Calculated properties

Ga-Zn-O in the amorphous phase (Ga:Zn at. ratio 5:1), O atom (bonded to 3 Ga; 3.10 Å from the defect) at interstitial H (charge +1; as a hydroxyl; nearest metals Ga at 2.3 Å, Ga at 2.4 Å, Zn at 2.4 Å, Ga at 2.7 Å and Ga at 2.8 Å) | LAK on r2SCAN geometries (remark: such values missed their lab check; a learned potential made the glass) | ¹⁷O quadrupolar coupling constant C_Q 4.61 MHz